{"compound": "LaMn12", "space_group": "#119", "method": "r²SCAN", "largest sphere-integrated spin magnetic moment [Bohr magnetons]": 3.81, "min E(other magnetic orders) − min E(altermagnetic orders) [meV per magnetic atom]": -17}
{"compound": "SrMg3Pd", "space_group": "#221", "method": "r²SCAN", "interband ε2 at 3 eV": 8.0, "interband ε2 at 5 eV": 2.4}
{"compound": "Ag2Br3", "space_group": "#12", "method": "r²SCAN+rVV10", "plasma frequency [eV]": 2.19, "Fermi velocity vF (rms) [×10⁵ m/s]": 2.96, "resistivity–mean free path product (ρλ) [×10⁻¹⁶ Ω m²]": 33.3, "plasma frequency along the direction where it is lowest [eV]": 0.51, "largest principal value of ωp [eV]": 3.27, "ρλ product along the best axis [×10⁻¹⁶ Ω m²]": 16.2}
{"compound": "YZn2Al", "space_group": "#63", "method": "r²SCAN", "single-crystal elastic constant C11 [GPa]": 166, "single-crystal elastic constant C12 [GPa]": 36.9, "single-crystal elastic constant C13 [GPa]": 61.9, "single-crystal elastic constant C22 [GPa]": 180, "single-crystal elastic constant C23 [GPa]": 30.0, "single-crystal elastic constant C33 [GPa]": 146}